Calculations on Ca$_{2}$SnI$_{6}$ (C2/m) with HSE06 hybrid DFT yield a computed smallest direct gap of 3.227 eV.
Calculations on Cu2ZnSnSeSTe2 (Cm) with TASK (remark: doubtful: the gap is so narrow that the bands may be crossed or inverted) yield a computed smallest direct gap of 0.198 eV.